Relaxed structures from a DFT study of the reaction SiH3(g) + H* → SiH4(g) (abstraction by a radical) at a surface C atom on H-covered diamond(111)

They can include metastable forms and reference structures, such as a clean host or a free molecule. Learned potentials proposed many of the starting structures, and made any amorphous part.

A slab (C96H35Si, net moment 1 μB), relaxed in r2SCAN+rVV10 with the first 48 atoms held:
132
Lattice="10.0618 0 0 -5.0309 8.7138 0 0 0 22.5" pbc="T T F"
H 1.258 0.726 6
H 3.773 0.726 6
H 6.289 0.726 6
H 8.804 0.726 6
H 0 2.905 6
H 2.515 2.905 6
H 5.031 2.905 6
H 7.546 2.905 6
H -1.258 5.083 6
H 1.258 5.083 6
H 3.773 5.083 6
H 6.289 5.083 6
H -2.515 7.261 6
H 0 7.261 6
H 2.515 7.261 6
H 5.031 7.261 6
C 1.258 0.726 7.08
C 3.773 0.726 7.08
C 6.289 0.726 7.08
C 8.804 0.726 7.08
C 0 2.905 7.08
C 2.515 2.905 7.08
C 5.031 2.905 7.08
C 7.546 2.905 7.08
C -1.258 5.083 7.08
C 1.258 5.083 7.08
C 3.773 5.083 7.08
C 6.289 5.083 7.08
C -2.515 7.261 7.08
C 0 7.261 7.08
C 2.515 7.261 7.08
C 5.031 7.261 7.08
C 0 0 7.593
C 2.515 0 7.593
C 5.031 0 7.593
C 7.546 0 7.593
C -1.258 2.179 7.593
C 1.258 2.179 7.593
C 3.773 2.179 7.593
C 6.289 2.179 7.593
C -2.515 4.357 7.593
C 0 4.357 7.593
C 2.515 4.357 7.593
C 5.031 4.357 7.593
C -3.773 6.535 7.593
C -1.258 6.535 7.593
C 1.258 6.535 7.593
C 3.773 6.535 7.593
C 0 0 9.134
C 2.515 0 9.134
C 5.031 0 9.134
C 7.546 0 9.134
C -1.258 2.179 9.134
C 1.258 2.178 9.134
C 3.773 2.178 9.133
C 6.289 2.178 9.134
C -2.515 4.357 9.134
C 0 4.357 9.134
C 2.515 4.357 9.134
C 5.031 4.357 9.134
C -3.773 6.535 9.134
C -1.258 6.535 9.134
C 1.258 6.535 9.134
C 3.773 6.535 9.134
C 0 1.452 9.646
C 2.515 1.452 9.645
C 5.031 1.452 9.646
C 7.546 1.452 9.646
C -1.258 3.631 9.647
C 1.258 3.631 9.645
C 3.773 3.631 9.645
C 6.289 3.631 9.646
C -2.515 5.809 9.647
C 0 5.809 9.647
C 2.515 5.809 9.646
C 5.031 5.809 9.646
C -3.773 7.988 9.646
C -1.258 7.988 9.646
C 1.258 7.988 9.646
C 3.773 7.988 9.646
C 0 1.452 11.194
C 2.515 1.452 11.193
C 5.031 1.452 11.194
C 7.546 1.452 11.194
C -1.258 3.631 11.194
C 1.258 3.631 11.193
C 3.773 3.631 11.193
C 6.289 3.631 11.194
C -2.516 5.809 11.194
C 0 5.809 11.194
C 2.515 5.809 11.194
C 5.031 5.809 11.194
C -3.773 7.988 11.194
C -1.258 7.988 11.194
C 1.258 7.988 11.194
C 3.773 7.988 11.194
C 1.258 0.726 11.681
C 3.773 0.726 11.68
C 6.289 0.726 11.681
C 8.804 0.726 11.681
C 0 2.905 11.681
C 2.515 2.905 11.675
C 5.031 2.904 11.68
C 7.546 2.905 11.681
C -1.258 5.083 11.681
C 1.258 5.083 11.681
C 3.773 5.083 11.68
C 6.288 5.083 11.681
C -2.515 7.262 11.681
C 0 7.262 11.681
C 2.515 7.261 11.681
C 5.031 7.261 11.681
H 1.259 0.728 12.786
H 3.772 0.727 12.784
H 6.288 0.727 12.786
H 8.804 0.726 12.785
H 0.002 2.905 12.785
H 2.512 2.906 12.783
H 5.031 2.905 12.785
H 7.546 2.905 12.786
H -1.258 5.083 12.786
H 1.259 5.081 12.785
H 3.772 5.083 12.784
H 6.288 5.083 12.786
H -2.515 7.262 12.785
H 0 7.262 12.785
H 2.516 7.261 12.785
H 5.031 7.261 12.785
H 3.871 1.648 15.326
H 4.156 4.072 15.286
Si 3.198 2.959 15.498
H 2.555 3.056 16.832

A slab (C96H35Si, net moment 1 μB), relaxed in r2SCAN+rVV10 with the first 48 atoms held:
132
Lattice="10.0618 0 0 -5.0309 8.7138 0 0 0 22.5" pbc="T T F"
H 1.258 0.726 6
H 3.773 0.726 6
H 6.289 0.726 6
H 8.804 0.726 6
H 0 2.905 6
H 2.515 2.905 6
H 5.031 2.905 6
H 7.546 2.905 6
H -1.258 5.083 6
H 1.258 5.083 6
H 3.773 5.083 6
H 6.289 5.083 6
H -2.515 7.261 6
H 0 7.261 6
H 2.515 7.261 6
H 5.031 7.261 6
C 1.258 0.726 7.08
C 3.773 0.726 7.08
C 6.289 0.726 7.08
C 8.804 0.726 7.08
C 0 2.905 7.08
C 2.515 2.905 7.08
C 5.031 2.905 7.08
C 7.546 2.905 7.08
C -1.258 5.083 7.08
C 1.258 5.083 7.08
C 3.773 5.083 7.08
C 6.289 5.083 7.08
C -2.515 7.261 7.08
C 0 7.261 7.08
C 2.515 7.261 7.08
C 5.031 7.261 7.08
C 0 0 7.593
C 2.515 0 7.593
C 5.031 0 7.593
C 7.546 0 7.593
C -1.258 2.179 7.593
C 1.258 2.179 7.593
C 3.773 2.179 7.593
C 6.289 2.179 7.593
C -2.515 4.357 7.593
C 0 4.357 7.593
C 2.515 4.357 7.593
C 5.031 4.357 7.593
C -3.773 6.535 7.593
C -1.258 6.535 7.593
C 1.258 6.535 7.593
C 3.773 6.535 7.593
C 0 0 9.134
C 2.515 0 9.134
C 5.031 0 9.134
C 7.546 0 9.134
C -1.258 2.178 9.134
C 1.258 2.178 9.134
C 3.773 2.178 9.134
C 6.289 2.178 9.134
C -2.515 4.357 9.134
C 0 4.357 9.134
C 2.515 4.357 9.133
C 5.031 4.357 9.134
C -3.773 6.535 9.134
C -1.258 6.535 9.134
C 1.258 6.535 9.134
C 3.773 6.535 9.134
C 0 1.452 9.646
C 2.515 1.452 9.646
C 5.031 1.452 9.646
C 7.546 1.452 9.646
C -1.258 3.631 9.646
C 1.258 3.631 9.645
C 3.773 3.631 9.645
C 6.289 3.631 9.646
C -2.515 5.809 9.646
C 0 5.809 9.646
C 2.516 5.809 9.646
C 5.031 5.809 9.646
C -3.773 7.988 9.647
C -1.258 7.988 9.647
C 1.258 7.988 9.646
C 3.773 7.988 9.646
C 0 1.452 11.194
C 2.516 1.452 11.194
C 5.031 1.452 11.194
C 7.546 1.452 11.194
C -1.258 3.631 11.194
C 1.258 3.631 11.193
C 3.773 3.631 11.192
C 6.289 3.631 11.194
C -2.515 5.809 11.194
C 0 5.809 11.194
C 2.516 5.809 11.193
C 5.031 5.809 11.194
C -3.773 7.988 11.194
C -1.258 7.988 11.194
C 1.258 7.988 11.194
C 3.773 7.987 11.194
C 1.258 0.726 11.681
C 3.773 0.726 11.681
C 6.289 0.726 11.681
C 8.804 0.726 11.681
C 0 2.905 11.681
C 2.516 2.905 11.677
C 5.031 2.905 11.681
C 7.547 2.905 11.681
C -1.257 5.083 11.681
C 1.258 5.083 11.679
C 3.773 5.083 11.679
C 6.289 5.083 11.681
C -2.515 7.261 11.681
C 0 7.261 11.681
C 2.516 7.261 11.681
C 5.031 7.261 11.681
H 1.258 0.727 12.786
H 3.773 0.727 12.786
H 6.289 0.726 12.785
H 8.804 0.726 12.785
H 0.001 2.905 12.785
H 2.518 2.907 12.783
H 5.028 2.906 12.785
H 7.547 2.904 12.786
H -1.257 5.083 12.786
H 1.258 5.083 12.784
H 3.773 5.08 12.784
H 6.288 5.083 12.786
H -2.515 7.261 12.786
H 0 7.261 12.786
H 2.516 7.26 12.785
H 5.03 7.261 12.786
H 1.022 4.209 15.365
Si 2.5 4.211 15.494
H 3.025 5.599 15.528
H 2.932 3.446 16.69

A slab (C96H35Si, net moment 1 μB), relaxed in r2SCAN+rVV10 with the first 48 atoms held:
132
Lattice="10.0618 0 0 -5.0309 8.7138 0 0 0 22.5" pbc="T T F"
H 1.258 0.726 6
H 3.773 0.726 6
H 6.289 0.726 6
H 8.804 0.726 6
H 0 2.905 6
H 2.515 2.905 6
H 5.031 2.905 6
H 7.546 2.905 6
H -1.258 5.083 6
H 1.258 5.083 6
H 3.773 5.083 6
H 6.289 5.083 6
H -2.515 7.261 6
H 0 7.261 6
H 2.515 7.261 6
H 5.031 7.261 6
C 1.258 0.726 7.08
C 3.773 0.726 7.08
C 6.289 0.726 7.08
C 8.804 0.726 7.08
C 0 2.905 7.08
C 2.515 2.905 7.08
C 5.031 2.905 7.08
C 7.546 2.905 7.08
C -1.258 5.083 7.08
C 1.258 5.083 7.08
C 3.773 5.083 7.08
C 6.289 5.083 7.08
C -2.515 7.261 7.08
C 0 7.261 7.08
C 2.515 7.261 7.08
C 5.031 7.261 7.08
C 0 0 7.593
C 2.515 0 7.593
C 5.031 0 7.593
C 7.546 0 7.593
C -1.258 2.179 7.593
C 1.258 2.179 7.593
C 3.773 2.179 7.593
C 6.289 2.179 7.593
C -2.515 4.357 7.593
C 0 4.357 7.593
C 2.515 4.357 7.593
C 5.031 4.357 7.593
C -3.773 6.535 7.593
C -1.258 6.535 7.593
C 1.258 6.535 7.593
C 3.773 6.535 7.593
C 0 0 9.134
C 2.515 0 9.134
C 5.031 0 9.134
C 7.546 0 9.134
C -1.258 2.179 9.134
C 1.258 2.178 9.133
C 3.773 2.178 9.134
C 6.289 2.178 9.134
C -2.515 4.357 9.134
C 0 4.357 9.134
C 2.515 4.357 9.133
C 5.031 4.357 9.134
C -3.773 6.535 9.134
C -1.258 6.535 9.134
C 1.258 6.535 9.134
C 3.773 6.535 9.134
C 0 1.452 9.646
C 2.515 1.452 9.645
C 5.031 1.452 9.646
C 7.546 1.452 9.646
C -1.258 3.631 9.646
C 1.258 3.631 9.645
C 3.773 3.631 9.645
C 6.289 3.631 9.646
C -2.515 5.809 9.647
C 0 5.809 9.646
C 2.515 5.809 9.646
C 5.031 5.809 9.646
C -3.773 7.988 9.646
C -1.258 7.988 9.646
C 1.258 7.988 9.646
C 3.773 7.988 9.646
C 0 1.452 11.194
C 2.515 1.452 11.193
C 5.031 1.452 11.194
C 7.546 1.452 11.194
C -1.258 3.631 11.194
C 1.257 3.631 11.193
C 3.773 3.631 11.193
C 6.289 3.631 11.194
C -2.515 5.809 11.194
C 0 5.809 11.194
C 2.515 5.809 11.194
C 5.031 5.809 11.194
C -3.773 7.988 11.194
C -1.258 7.988 11.194
C 1.258 7.988 11.194
C 3.773 7.988 11.194
C 1.258 0.726 11.681
C 3.773 0.726 11.681
C 6.289 0.726 11.681
C 8.804 0.726 11.681
C 0 2.904 11.681
C 2.515 2.905 11.676
C 5.031 2.905 11.681
C 7.546 2.905 11.681
C -1.258 5.083 11.681
C 1.258 5.083 11.681
C 3.773 5.083 11.681
C 6.289 5.083 11.681
C -2.515 7.262 11.681
C 0 7.262 11.681
C 2.516 7.261 11.681
C 5.031 7.262 11.681
H 1.259 0.728 12.785
H 3.772 0.728 12.785
H 6.288 0.726 12.785
H 8.805 0.726 12.785
H 0.002 2.905 12.785
H 2.515 2.905 12.781
H 5.029 2.905 12.785
H 7.546 2.905 12.785
H -1.257 5.083 12.786
H 1.258 5.081 12.785
H 3.772 5.081 12.785
H 6.288 5.083 12.786
H -2.515 7.262 12.786
H 0 7.262 12.785
H 2.516 7.261 12.785
H 5.031 7.262 12.785
H 2.54 1.496 15.182
H 1.276 3.591 15.177
H 3.723 3.638 15.161
Si 2.516 2.911 15.629
